| Formula | Space group | Case | Functional | Activation energy for aluminum migration by the vacancy mechanism along the most favourable path [eV] |
|---|---|---|---|---|
| DyAg7Al5 | Imm2, #44 | ion: Al, by: vacancy, directions: 1 | r2SCAN (on a learned potential's structures, which DFT didn't relax again where its forces were small, with any size correction from that potential's own relaxations) | 0.47 |